First-principles data

compound, space group, theory, bulk modulus [GPa]
BaSrPd2Si2Ge4, No. 38, PBEsol, 86